| Formula | Space group | Case | Functional | Remark | Result |
|---|---|---|---|---|---|
| vanadium tungsten niobium oxide VWNbO₆ | Cm, monoclinic | - | revPBE | doubtful: it includes the strain energy of another functional's geometry | formation energy per atom -2.05 eV/atom |
| barium zirconium titanium oxide Ba₂ZrTiO₆ | Fm3̄m, cubic | -2% equibiaxial strain in (001) | rigid-ion Morse (force field) | - | energy difference ΔE with respect to the unstrained lattice 10.07 meV per atom; mean in-plane stress σ_∥ (positive = tensile) -6.126 GPa |
| Mg₁₀GeBi | C2, monoclinic | - | SevenNet-0 (machine-learned potential) | - | arithmetic mean of the Voigt and Reuss shear moduli 7.00 GPa; Young's modulus (Voigt–Reuss–Hill average) 19.80 GPa |
| ordered Sn₀.₂Ge₀.₆Si₀.₂ | R3m, rhombohedral | - | LDA | - | atomic volume 23.8 Å³ per atom |
| Sc-Pd compound ScPd₃ | Pm3̄m, cubic | in the LaPd₃ lattice | PET-OMat-S (machine-learned potential) | - | arithmetic mean of the Voigt and Reuss shear moduli 28.09 GPa; Young's modulus (Voigt–Reuss–Hill average) 72.74 GPa; second-order elastic constant C11 86.73 GPa; second-order elastic constant C12 45.29 GPa; second-order elastic constant C44 34.44 GPa; Hill-averaged Poisson ratio 0.295 |
| ZnC₂S₄ | P2₁/c, monoclinic | under uniaxial strain of -1.5% in the [001] direction | r2SCAN+D3(BJ) | - | a-axis lattice constant 6.287 angstrom; b-axis lattice constant 6.132 angstrom; c-axis length 7.465 angstrom; D_calc 2.825 g/cm³; ⟨d_NN⟩ 1.724 angstrom; minimum distance from S to its nearest neighbors 1.675 angstrom |
| ordered CdSe₀.₅Te₀.₅ | Pmn2₁, orthorhombic | applied [001]–[100] shear of +4.5% | HSE06@PBE | - | computed lowest direct bandgap 0.998 eV |
| silver tin carbide Ag₂Sn₂C₃ | R3m, rhombohedral | - | SevenNet-l3i5 (machine-learned potential) | - | atomic volume 16.0 Å³ per atom |
| lead mercury sulfide Pb₅HgS₆ | P6̄m2, hexagonal | - | PET-OMat-S (machine-learned potential) | - | atomic volume 32.0 Å³ per atom |
| manganese chromium vanadium oxide MnCr₂VO₈ | C2/m, monoclinic | - | PBE+U | - | largest single-site spin moment (m_max) 2.890 μ_B |
| sodium silver chloride NaAgCl₂ | P3̄m1, trigonal | -2.25% biaxial (0001) strain at constant perpendicular cell length | GGA-PBEsol | - | computed lowest direct bandgap 1.536 eV |
| KRbSeBr₆ | P4₂/mmc, tetragonal | - | GGA-PBE | - | ΔE relative to the I4̄m2 configuration -0.167 meV per atom |
| Ag₃PS₃ | R3c, rhombohedral | - | AM05 | - | hole eff. mass (directional harmonic avg.) 0.590 m_0 |
| ScNbO4 | P-4m2 | - | GGA-PBEsol | - | lowest q = 0 optical phonon frequency ν_opt (minus sign if imaginary) -139.7 cm^-1 |
| tungsten titanium silicide WTiSi₂ | P6̄m2, hexagonal | - | SCAN | - | formation energy per atom -0.23 eV/atom |
| SnPtS₃Se | P3m1, trigonal | +1.6% equibiaxial strain in (0001) | optB88-vdW | - | atomic volume 22.7 Å³ per atom |